First-principles data

Calculations on monoclinic C4H4N6S2 (C2/c) (under 8 GPa pressure) with HSE06+D3(BJ) (remark: doubtful: the cell isn't fully relaxed) yield a m_e* of 2.58 mₑ.
With GGA-PBEsol, we obtain for HfTiNi2Si2 (R3m) (-0.5% biaxial strain in the (0001) plane) a m_e* of 0.72 mₑ.
With HSE, we obtain for Co4PtPd2Ni3 (P4mm) (remark: doubtful: the run may have ended in a false, metastable or unconverged electronic or spin state) a net spin moment of 1.11 μB/atom.
Calculations on trigonal ZnSr2H6 (P-3m1) with mBEEF yield a formation enthalpy of -0.37 eV atom⁻¹.